At the harmonic transition-state theory on optB88-vdW//rev-vdW-DF2 level, the reaction MoH2Cp2* → MoH2(cyclo[CCHCHCHCH])(Cp)* + H* on Mo(110) precovered with 11.4 H per nm² (supercell area of 1.75 nm²) (remark: the same calculation in rev-vdW-DF2 missed its lab check on clean surfaces' barriers; the barrier may be far too high, as the path may not begin at the reactant's lowest pose; may be too fast, as any rise to the separated fragments isn't counted) shows a decadic logarithm of the reactive sticking coefficient at 300 °C in the absence of blocking by the layer of 0.0.